Simulation summary

Q: What does HSE06 give for a film, in (001) orientation, of TiTaSn (about 7 Å thick, with Sb for the outermost Sn)?
A: The vacuum work function is 3.50 eV.